Computed values

At the DFT-HSE06 level, tetragonal Pb2CdSSe2 (110) (I4mm, #107) (11.9-Å-thick slab) shows an electron affinity (EA) of 3.7 eV.
At the vdW-DF3-opt2 level, orthorhombic yttrium sesquitelluride (001) (Fddd, #70) (19.3-Å-thick slab) shows an electron affinity (EA) of 4.3 eV.
At the optPBE-vdW level, monoclinic MgSnPAs (010) (Cc, #9) (4.2-Å-thick slab) shows an electron affinity (EA) of 4.3 eV.
At the MS-B86bl level, a 2D sheet of triclinic titanium palladium sulfide (Ti2PdS6) (P-1, #2) (number of layers: 2) shows an electron affinity (EA) of 5.1 eV.
According to DFT-PBEsol, a (110)-oriented slab of potassium sodium antimonide (KNa2Sb) (approx. thickness 8 Å, Li instead of the outermost Na) has an electron affinity (EA) of 3.1 eV.
According to DFT-r2SCAN, orthorhombic In4GaP4Sb (100) (Imm2, #44) (6.3-Å-thick slab) has an electron affinity (EA) of 4.6 eV.
According to r2SCAN+rVV10, the (11-20) surface of SrPdF6 (R-3m) (3.6 Å film) has an electron affinity (EA) of 6.1 eV.
According to DFT-HSE06, monoclinic Li4SeO5 (001) (C2/c, #15) (7.8-Å-thick slab) has an electron affinity (EA) of 1.7 eV.
According to DFT-r2SCAN, orthorhombic Ag2GeTe3 (110) (Cmc21, #36) (6.6-Å-thick slab) has an electron affinity (EA) of 4.4 eV.
According to DFT-r2SCAN, Sn incorporated on the Zr sublattice in a sheet of hafnium zirconium selenide (Hf3Zr2Se10) (on 1 of 4 sublattice sites) has an electron affinity (EA) of 5.5 eV.
At the DFT-r2SCAN level, orthorhombic cobalt(II) chromate (110) (Cmcm, #63) (8.9-Å-thick slab) shows an electron affinity (EA) of 4.5 eV.
At the HSE06+D3(BJ) level, a 2D sheet of trigonal La2GeI2 (P-3m1, #164) (number of layers: 2) shows an electron affinity (EA) of 4.5 eV.
At the DFT-r2SCAN level, the (010) surface of FrPbBi (Imm2) (7.2 Å film) shows an electron affinity (EA) of 2.4 eV.
According to DFT-r2SCAN, the (010) surface of In2S3 (Fddd) (10.7 Å film) has an electron affinity (EA) of 4.8 eV.
At the DFT (LDA) level, the (11-20) surface of HgSnS (P3m1) (5.9 Å film) shows an electron affinity (EA) of 3.8 eV.
At the DFT-r2SCAN level, cubic lead(IV) sulfide (001) (Pa-3, #205) (10.3-Å-thick slab) shows an electron affinity (EA) of 3.2 eV.
According to DFT-r2SCAN, the (100) surface of Cd5S3Te2 (Imm2) (4.3 Å film) has an electron affinity (EA) of 3.5 eV.
According to DFT-HSE06, a sheet of CdMn2Br6 (C2/m) (2 layers) has an electron affinity (EA) of 3.2 eV.
According to DFT-PBEsol, the (010) surface of La4CoCl5 (C2/m) (8.7 Å film) has an electron affinity (EA) of 2.3 eV.
At the MS-B86bl level, the (010) surface of Ag2HgGeSSe3 (Cm) (16.6 Å film) shows an electron affinity (EA) of 5.0 eV.
According to HISS+SOC, a 2D sheet of monoclinic Mo2STe3 (C2/m, #12) (1 monolayer) (remark: doubtful) has an electron affinity (EA) of 4.2 eV.
According to PBEsol+D3, the (100) surface of In4AlP2Sb3 (C2) (14.6 Å film) has an electron affinity (EA) of 3.3 eV.
According to DFT-HSE06, hexagonal intermetallic CaCuBi (10-10) (P-62m, #189) (6.2-Å-thick slab) (remark: doubtful) has an electron affinity (EA) of 2.8 eV.
At the TM level, the (11-20) facet of rhombohedral potassium bismuth telluride (KBiTe2) (R-3m, #166) (6.8-Å-thick slab) shows an electron affinity (EA) of 3.5 eV.
According to HSE06+D3, a 2D sheet of monoclinic titanium tin selenide (TiSnSe4) (P2/c, #13) (1 monolayer) has an electron affinity (EA) of 5.3 eV.
At the vdW-DF3-opt2 level, the (010) surface of AgCdInSe3 (Cm) (6.4 Å film) shows an electron affinity (EA) of 4.6 eV.
At the DFT-r2SCAN level, triclinic potassium trichloride (001) (P-1, #2) (15.2-Å-thick slab) shows an electron affinity (EA) of 4.6 eV.
At the optB88-vdW level, a 2D sheet of monoclinic tin platinum selenide (SnPtSe4) (C2/m, #12) (number of layers: 2) shows an electron affinity (EA) of 4.9 eV.
At the optPBE-vdW level, hexagonal intermetallic FrZnBi (11-20) (P-6m2, #187) (9.4-Å-thick slab) shows an electron affinity (EA) of 2.9 eV.
At the HSE06+D3 level, a 2D sheet of monoclinic InGa5Se2S4 (Cm, #8) (1 monolayer) (remark: doubtful) shows an electron affinity (EA) of 3.6 eV.
According to DFT-HSE06, a (10-10) film of Rb2AgRhCl6 (about 12 Å thick (on the ordered crystal's own axes), with Na for the outermost Rb) has an electron affinity (EA) of 3.8 eV.
According to r2SCAN+D4, monoclinic AgBi2S3F (010) (P21/m, #11) (7.9-Å-thick slab) has an electron affinity (EA) of 4.0 eV.